Calculated properties

| formula | symmetry | case | observed | theory | remark | result |
|---|---|---|---|---|---|---|
| W$_{4}$Nb | #12 | - | - | RPBE | +0.95 eV and +0.72 eV on other faces | ΔE_C (RPBE) 0.59 eV |
| chalcopyrite CGSe | - | - | band gap 1.6 eV | HSE | - | calculated E$_{g}$ 1.35 eV |
| In2O(PO4) | P-1 | - | - | the study of doping limits (r2SCAN, against HSE06's band edges) | - | n-type dopability limit below the conduction-band minimum (CBM) -0.09 eV; p-type Fermi level limit above E$_{v}$ 1.09 eV |
| Ni$_{11}$Zn$_{2}$O$_{13}$ | #71 | - | - | r2SCAN+U | - | bulk modulus B$_{0}$ 209 GPa |
| Pt$_{3}$Mg$_{2}$Ca | #191 | - | - | r²SCAN | - | formation enthalpy -0.81 eV/atom |
| Ti$_{2}$Si$_{3}$ | #71 | - | - | r²SCAN | - | magnetization M 0.00 μB/atom |
| Ru$_{19}$Er$_{5}$P$_{12}$ | #189 | - | - | r²SCAN | 4f moments left out | magnetization M 0.00 μB/atom |
| MgCd2ZnO4 | Imma | - | - | HSE | - | calculated smallest valence-to-conduction band separation at the same k-point 1.96 eV |
| CuGd$_{3}$O$_{6}$ | #36 | - | - | r²SCAN | - | formation enthalpy -2.91 eV/atom |
| TaCuO$_{3}$ | #167 | face: (1 0 0), atoms: as cut | - | a search for surface states (r2SCAN) | - | calculated band gap at the surface 0.59 eV |
| CuAu-type In$_{0.5}$Ga$_{0.5}$P | - | Cu$_\text{Ga}$ | - | r2SCAN, against HSE06's band edges | - | deepest defect level measured from the nearest band edge 0.83 eV |
| (110)-oriented GaSc$_{3}$O surface | #221 | - | - | r2SCAN+rVV10 | - | surface energy σ 1.66 J m⁻² |
| (01-12)-oriented Ta$_{2}$Ni$_{2}$Mg$_{2}$O$_{9}$ surface | #165 | - | - | r2SCAN+U+rVV10 | - | ionisation potential from a semi-local functional 7.07 eV; semi-local DFT electron affinity (EA) 3.09 eV |
| Ga$_{3}$Fe$_{2}$ | #139 | - | - | r²SCAN | - | crystal density 7.88 g/cm^3; cohesive energy E$_{c}$ 3.52 eV/atom; density of states at the Fermi level 0.489 per eV per atom |
| WZrSi | #62 | - | - | RPBE | - | ΔE_O (RPBE) -2.37 eV; ΔE_C (RPBE) 0.95 eV; DFT-RPBE ΔΔE_ads(C − O) 3.319 eV |
| Zn$_{3}$Cs$_{2}$S$_{4}$ | #72 | - | density 4.22 g/cm³ (Cs2Mn3S4 type, directly measured density) | r²SCAN | - | crystal density 4.22 g/cm^3; decomposition energy ΔE$_{d}$ (compound minus competing phases) -34 meV atom⁻¹; cohesive energy E$_{c}$ 3.12 eV/atom |
| ThTaB4 | Cmmm | (221) surface | - | r2SCAN+rVV10 | - | work function φ 3.65 eV |
| V4AlC3 MAX phase | P63/mmc | dilute Ge solute | - | r²SCAN | - | ΔH$_{sol}$(Ge on C site) 3.94 eV; enthalpy of solution of Ge substituting for C at the solubility limit 3.94 eV; relaxation volume of Ge on the C site 11.9 Å³ |
| (010)-oriented Cs$_{3}$HTe$_{2}$ surface | #14 | - | - | r2SCAN+rVV10 | - | ionization energy 3.53 eV |
| Sn$_{3}$FeGe$_{8}$Te$_{12}$ | #1 | - | - | r2SCAN+rVV10 | - | maximum local magnetic moment 3.37 Bohr magnetons; magnetization 0.00 T; lowest energy among non-FM spin configurations, referenced to FM -3 meV per magnetic atom |
| Cs2In2Sb3 | P21/c | - | - | r2SCAN+rVV10 | - | bulk modulus B$_{0}$ 21 GPa |
| Al$_{3}$Zr$_{3}$C | #227 | O$_\text{i}$ | - | r²SCAN | - | binding energy of a single interstitial O atom 5.02 eV; excess volume of the cell with one added O atom over the pristine cell -0.3 Å³; change in total magnetization of the cell upon insertion of one O atom 0.00 Bohr magnetons |
| AlPt$_{2}$Te$_{6}$ | #162 | - | - | r2SCAN+D4 | - | magnetization M 0.00 μB/atom |
| (121)-oriented SnCu$_{4}$ surface | #87 | - | - | RPBE | on (121), next to Cu | RPBE energy barrier for dissociative chemisorption of H$_{2}$(g) 0.705 eV; RPBE transition-state energy for H$_{2}$ dissociation 0.71 eV; RPBE energy of H$_{2}$ fragments coadsorbed on neighboring sites -0.24 eV |